DFT results

pyrite-type GeN2 (Pa-3), (100) surface, ending in N over Ge, from the bulk band edges by r2SCAN -> E_vac − E_CBM 2.7 eV
Cd3ZnTe4 (P-43m, No. 215) by r2SCAN+rVV10 -> volume per atom 33 A^3/atom
MgCdTe2 (R3m, No. 160) by r2SCAN+rVV10 -> energy above the convex hull 2 meV atom⁻¹, E_coh 2.81 eV per atom, density 4.79 g/cm3, formation energy per atom including spin-orbit coupling -0.762 eV per atom
chromium gallium carbide (P6_3/mmc, No. 194) by r2SCAN -> minimum chromium–carbon bond distance d_min 2.00 Å, minimum chromium–gallium bond distance d_min 2.69 Å
β-Si3N4 (P63/m), Ge on Si's site next to interstitial O by r2SCAN (remark: the host may rearrange around Ge_Si–O_i(-2)) -> metastable charge-state transition level (-/2-) referenced to the VBM 1.63 eV
α-Al2O3 (R-3c), C on Al's site next to Y on Al's site by r2SCAN -> binding energy Eb ((C_Al-Y_Al)[2+] formed from C_Al[2+] + Y_Al[0], > 0 is attractive) 0.73 eV, binding energy Eb ((C_Al-Y_Al)[+] formed from C_Al[+] + Y_Al[0], > 0 is attractive) 0.51 eV, binding energy Eb ((C_Al-Y_Al)[0] formed from C_Al[0] + Y_Al[0], > 0 is attractive) 0.53 eV, binding energy Eb ((C_Al-Y_Al)[-] formed from C_Al[-] + Y_Al[0], > 0 is attractive) 0.71 eV
Au3SbS3 (R3c, No. 161), O-for-S substitution (OS), under the most favorable growth conditions for the defect by r2SCAN with HSE06 band edges (remark: further charges may be stable) -> midgap formation energy 1.35 eV
germanium(IV) nitride (P31c, No. 159), C-for-N substitution (CN), at (0, 0, 0.3), Wyckoff 2a by r2SCAN with HSE06 band edges -> N_unpaired (q = +1) 0.00, N_unpaired (q = 0) 1, N_unpaired (q = -1) 0.00